* Pca2_1 HfO$_2$ (001) slab in vacuum (8 cation layers), polar axis c, in-plane lattice relaxed, with areas as cut, bare, faces named by its polarization as cut: r2SCAN+rVV10 (remark: not checked against measurements; the film left that phase as it relaxed, and what it became depends on the search) mean cation q$_{Bader}$ (cation layer 1 from the +P face) 2.59 e, mean cation q$_{Bader}$ (cation layer 2 from the +P face) 2.65 e, mean cation q$_{Bader}$ (cation layer 3 from the +P face) 2.65 e, mean cation q$_{Bader}$ (cation layer 4 from the +P face) 2.65 e, mean cation q$_{Bader}$ (cation layer 5 from the +P face) 2.65 e, mean cation q$_{Bader}$ (cation layer 6 from the +P face) 2.65 e
* m-Hf$_{0.5}$Zr$_{0.5}$O$_2$ (-101) slab in vacuum (P21/c, 8 cation layers), Hf and Zr in alternate planes, with 3 × (O replaced by NH) on each face per 35 Å² cell: r2SCAN+rVV10 (remark: not checked against measurements) mean cation q$_{Bader}$ (cation layer 1 from the surface, two-face average) 2.54 e, mean cation q$_{Bader}$ (cation layer 2 from the surface, two-face average) 2.59 e, mean cation q$_{Bader}$ (cation layer 3 from the surface, two-face average) 2.65 e, mean cation q$_{Bader}$ (cation layer 4 from the surface, two-face average) 2.67 e
* m-ZrO$_2$ (111) slab in vacuum (P21/c, 5 cation layers), in-plane lattice relaxed, with areas as cut, bare: r2SCAN+rVV10 (remark: not checked against measurements) mean cation q$_{Bader}$ (cation layer 1 from the surface, two-face average) 2.63 e, mean cation q$_{Bader}$ (cation layer 2 from the surface, two-face average) 2.67 e, mean cation q$_{Bader}$ (cation layer 3 from the surface, two-face average) 2.67 e